## Ga3AlSbN3 in Pm
DFT-PBEsol results
E_f: -0.33 eV/atom